Computed values

Task: estimate the WC result for hexagonal Ag5 Ti1 (P-62m).
Answer: density of states within about 0.2 eV of the Fermi level 0.783 states/eV per atom

Q: What does HSE06 give for MgTiCu4 (Cmmm) (on the lattice of MgTiAu4)?
A: The density of states within about 0.2 eV of the Fermi level is 0.408 states/eV per atom.

Task: estimate the HSE06 result for BaHgGa2Al (I-4m2) (on the lattice of BaZnGa2Al).
Answer: density of states within about 0.2 eV of the Fermi level 0.230 states/eV per atom

Task: estimate the HISS+SOC result for cubic In1 Pt4 Sr1 (F-43m).
Answer: density of states within about 0.2 eV of the Fermi level 0.294 states/eV per atom